| crystal | space group | system | functional | remark | result | experiment |
|---|---|---|---|---|---|---|
| La2Pd6Sn | P-3m1 | - | PBEsol | - | formation energy per atom -0.8 eV atom⁻¹ | - |
| Pb4Se3Te | P2_1/m | (1 0 0) face, 10.1-Å-thick slab | SCAN | doubtful: it includes the strain energy of another functional's geometry | surface energy σ 0.3 J m⁻² | - |
| Pd2NpSi2 | I4/mmm | (1 0 0) face, 6.0-Å-thick slab | rVV10 | not the ground state | net magnetic moment μ 0.8 μB/atom | - |
| ZnCu2I4 | I-42m | neutral I vacancy, 35-atom supercell, elemental reference states | r2SCAN | - | energy of formation 3.3 eV | - |
| KP | P2_12_12_1 | (1 0 0) face, 15.0-Å-thick slab | MS-PBEl | - | electron affinity (EA) 2.3 eV | - |
| Na2HgBr4 | Cmmm | neutral Na vacancy, 28-atom cell | HSE06 | - | calculated widest gap in the density of states around E_F 2.853 eV; calculated highest occupied to lowest unoccupied eigenvalue gap 0.000 eV; net spin magnetisation per cell 1 Bohr magnetons; maximum site-projected spin moment 0.116 Bohr magnetons | - |
| ZrGe2Si3N8 | Imm2 | neutral Ge vacancy, 28 atoms/cell | optPBE-vdW | doubtful: the moment doesn't fit the electron count, so bands are partly filled on this k-mesh | net spin magnetisation per cell 1.595 Bohr magnetons; maximum site-projected spin moment 0.405 Bohr magnetons | - |
| Zn2HfSc | P4/mmm | (1 1 0) face, 4.6-Å-thick slab | r2SCAN | - | density of states N(E) averaged over approximately E_F ± 0.2 eV 1.254 states/eV per atom | - |
| IrTiGe | P-62m | - | PET-MAD-S 1.6 (machine-learned potential) | - | bulk modulus B_0 178 GPa | - |
| CaIrP | P213 | (001) surface, 12.3 Å film | PBEsol | - | WF 3.9 eV | - |
| Nb5C4N | R-3m | neutral C vacancy (site 2 of 2), 40 atoms/cell | HSE06 | - | density of states N(E) averaged over approximately E_F ± 0.4 eV 0.311 states/eV per atom | - |
| MgCdZn2Se4 | Cm | - | PBEsol | without LO-TO splitting | highest optical phonon frequency at Γ 289 cm⁻¹ | - |
| chalcopyrite ZnSiAs2 | I-42d | Au dopant on a Zn site, 1/16 substitution | PBEsol | - | calculated widest gap in the density of states around E_F 0.866 eV; calculated highest occupied to lowest unoccupied eigenvalue gap 0.000 eV | undoped ZnSiAs2 (chalcopyrite, I-42d): band gap 1.7 eV (298 K) |
| Sc2SbTe | P4/mmm | - | PBEsol | - | bulk modulus B_0 72 GPa | - |
| Mo4WSi3 | I4/mcm | (1 0 1) face, 10.9-Å-thick slab | r2SCAN | - | mean nearest-neighbor separation 2.521 angstrom; z_max − z_min of the slab's atomic positions 9.616 angstrom; shortest interatomic distance d_min 2.463 angstrom | - |
| HgMgTe2 | I-42d | (1 1 0) face, 11.4-Å-thick slab | HSE06 | - | calculated bandgap 2.1 eV | - |